Q: What does r2SCAN meta-GGA give for SrFeBi₂O₆ (strontium iron bismuth oxide) (R3, No. 146) (uniaxial strain ε = +1% along [0001])?
A: The net moment is 0.40 μB per atom.